MnFe₅Al₄ (Pmmm) by r2SCAN -> net spin moment 0.0 μB per atom